First-principles data

Calculations on the band of the symmetric Si-C stretch of CH3 bonded to Si (mixed with the motion of the slab's own bonds; one mode per cell) at the reacting site after the step O-H* + SiMe3(OEt) → O-SiMe2(OEt)* + CH4 on a-SiO₂ terminated by OH at an areal density of 4.1 nm⁻² (1.5 nm² surface cell) with r2SCAN+rVV10 (remark: one small patch, and a learned potential made the glass; the product may have lower forms; less sure, as it couples to atoms that were held) yield a portion of the band attributable to the stated motion of 13 %.